First-principles data

## LuUO4 (R-3m)
r2SCAN+U results
average Bader volume of Lu: 11.7 Å^3
average Bader volume of U: 14.4 Å^3
average Bader volume of O: 12.3 Å^3

## SnCo2U2 (P4/mbm)
r2SCAN results
average Bader volume of U: 20.4 Å^3
average Bader volume of Co: 15.1 Å^3
average Bader volume of Sn: 22.5 Å^3